Formula & Symmetry & Case & Theory & Remark & Result \\
\hline
HfNi2Si2 (hafnium nickel silicide) & I4/mmm, no. 139 & (100) slab, slab thickness = 3.7 Å & DFT-PBEsol & - & mean distance to the nearest neighbour 2.313 Å; distance between the film's outermost nuclei 2.383 Å; shortest distance between two atoms 2.220 Å \\
SiGe & Amm2 & neutral Ge vacancy (next to 2 Ge and 2 Si), under -1.2% of biaxial strain in the (100) plane ({110} on the underlying cubic axes), 32-atom cell, Ge-rich & MACE-MPA-0 (machine-learned potential) & - & defect formation energy 2.29 eV \\
Si3CGe2 & P3m1, no. 156 & point defect V(Ge)× (site 2 of 2), supercell of 24 atoms & optB88-vdW & - & density of states within about 0.4 eV of the Fermi level 0.251 states/eV per atom \\
BaSr & - & (010) film, about 13 Å thick ({110} on the underlying cubic axes) & DFT-PBEsol & - & lattice constant a 4.792 Å; lattice constant b 6.744 Å; mean distance to the nearest neighbour 4.080 Å; height between the outermost atoms 10.12 Å \\
rock-salt TiN & Fm-3m, no. 225 & point defect Sn(Ti), 1-in-16 replacement & DFT-PBE & - & density of states within about 0.4 eV of the Fermi level 0.387 states/eV per atom \\
Ga3PBi2 & Imm2, no. 44 & (100) slab, slab thickness = 4.2 Å & r²SCAN+SOC & - & calculated band gap 1.11 eV \\
Na3BiO4 (sodium bismuth oxide) & Cmmm, no. 65 & point defect N(O) (6-fold site), with 25% nitrogen and -0.8% equibiaxial strain parallel to (001) in the ordered crystal's frame & DFT (LDA) & - & net spin moment of the cell 1 μB; largest spin moment on one atom 0.622 μB \\
In3Ga3As4Sb2 & P1 & - & DFT-PBEsol & - & lattice constant a 4.266 Å; lattice constant b 7.383 Å; lattice constant c 11.26 Å \\
YSc4N5 (yttrium scandium nitride) & I4/m, no. 87 & - & DFT-r2SCAN & - & lattice constant a 7.258 Å; lattice constant c 4.609 Å \\
NbCrGe (niobium chromium germanide) & P-62m, no. 189 & (10-10) slab, slab thickness = 5.8 Å & DFT-PBEsol & doubtful & mean distance to the nearest neighbour 2.514 Å; distance between the film's outermost nuclei 4.278 Å; shortest distance between two atoms 2.355 Å \\
PtAu5 intermetallic & C2/m, no. 12 & (100) slab, slab thickness = 21.2 Å & DFT-PBE & - & work function 5.19 eV \\
HfSi2 (hafnium silicide) & - & slab model of the (110) surface, thickness of about 11 Å, with substitution of the outermost Hf by Nb & DFT-PBEsol & - & density of states within about 0.2 eV of the Fermi level 0.450 states/eV per atom \\
SnGe2O6 & C2/c, no. 15 & point defect Bi(Sn), 1-in-4 replacement & revPBE+D3 & doubtful: it includes the strain energy of another functional's geometry & substitution energy 2.05 eV \\
Ga6Te3SeS2 & - & isolated sheet & DFT-HSE06 & doubtful: it includes the strain energy of another functional's geometry & energy of mixing from Ga2TeSe and Ga2TeS as such sheets -1.845 meV/atom \\
In2Ga3AlAs6 (indium gallium aluminum arsenide) & C2, no. 5 & - & DFT-PBE & - & volume 25.5 Å³/atom \\
BiSbSeTe2 & R3m, no. 160 & isolated sheet, 1 layer thick & PBE+D3(BJ) & doubtful & electron affinity 4.32 eV \\
RbAuI3 (rubidium gold iodide) & C2/m, no. 12 & (100) slab, slab thickness = 11.7 Å & DFT-PBEsol & - & ionization energy 4.93 eV \\
Zr2CN & Pmmm, no. 47 & +3% biaxial strain in the (100) plane ({110} of the parent cubic lattice) & r²SCAN+SOC & - & density of states within about 0.4 eV of the Fermi level 0.242 states/eV per atom \\
AgInBi & Imm2 & (100) surface, 4.8 Å film & DFT-PBEsol & - & density of states within about 0.2 eV of the Fermi level 0.319 states/eV per atom \\
CoAl5 intermetallic & P2/m, no. 10 & point defect V(Co)×, +2% equibiaxial strain in (001) ∥ cubic {111}, supercell size: 24 atoms & DFT-PBE & - & density of states within about 0.4 eV of the Fermi level 0.454 states/eV per atom \\
Li4CdP2 & R-3m & (11-20) surface, 4.4 Å film & DFT-PBE & - & surface energy 0.45 J/m2 \\
TaNbCS & Imm2, no. 44 & (010) slab, slab thickness = 9.5 Å & MACE-MPA-0 (machine-learned potential) & - & surface energy 1.54 J/m2 \\
TaNbC (tantalum niobium carbide) & P3m1, no. 156 & point defect Sc(Nb), 1-in-9 replacement & DFT-r2SCAN & doubtful: it includes the strain energy of another functional's geometry & substitution energy 0.39 eV \\
NbSb2 (niobium antimonide) & C2/m, no. 12 & (110) slab, slab thickness = 13.4 Å & DFT-PBEsol & - & mean distance to the nearest neighbour 2.819 Å; distance between the film's outermost nuclei 12.38 Å; shortest distance between two atoms 2.743 Å \\
HfTi2 intermetallic & C2/m, no. 12 & (100) slab, slab thickness = 21.2 Å & MACE-MPA-0 (machine-learned potential) & - & surface energy 1.96 J/m2 \\
Ag3Cu5O4 (silver copper oxide) & Cm, no. 8 & point defect V(O)× (next to 4 Cu), supercell size: 24 atoms, reference: pure elements & DFT-PBEsol & doubtful & defect formation energy 2.62 eV \\
RbAgF3 (rubidium silver fluoride) & I4/mcm, no. 140 & - & AM05 & doubtful: it includes the strain energy of another functional's geometry & energy of formation -1.82 eV/atom \\
GaAlNAs & P3m1, no. 156 & (11-20) slab, slab thickness = 7.2 Å & DFT-PBE & - & mean distance to the nearest neighbour 2.014 Å; distance between the film's outermost nuclei 6.690 Å; shortest distance between two atoms 1.815 Å \\
rock-salt ScSe & - & (001) slab, slab thickness = 16.2 Å & PET-OMat-S (machine-learned potential) & - & surface energy 0.24 J/m2 \\
CaZn2AsSb & P3m1, no. 156 & point defect V(Sb)×, supercell size: 30 atoms, reference: pure elements & PET-MAD-S 1.6 (machine-learned potential) & - & defect formation energy 2.21 eV \\
CaV2O6 (calcium vanadium oxide) & C2/m, no. 12 & point defect H(i)×, supercell of 27 atoms & DFT-PBEsol & doubtful & largest spin moment on one atom 0.720 μB \\
TiTaSi4 (titanium tantalum silicide) & Amm2, no. 38 & (010) slab, slab thickness = 7.1 Å & DFT-PBEsol & - & surface energy 2.02 J/m2 \\